{"compound": "Mg5HfAu6", "space_group": "C2/m", "system": "(100) surface plane, thickness t = 13.9 Å", "method": "r2SCAN meta-GGA", "electronic DOS in a window of about ±0.2 eV centered on the Fermi energy [states/eV per atom]": 0.356}
{"compound": "Sc3CAs", "space_group": "Cmcm", "system": "(100) surface plane, thickness t = 7.1 Å", "method": "GGA-PBEsol", "electronic DOS in a window of about ±0.2 eV centered on the Fermi energy [states/eV per atom]": 0.895}